Computed values

r2SCAN run on amorphous InGaZnO4 cooled from the melt at 270 K/ps, O atom (bonded to 3 In and 1 Ga at 1.84 to 2.36 Å), quenched, defect-free, sample ID 4 (remark: such values missed their lab check; a learned potential made the glass) finished: quadrupole coupling C_Q of ¹⁷O = 2.58 MHz, field-gradient asymmetry η = 0.42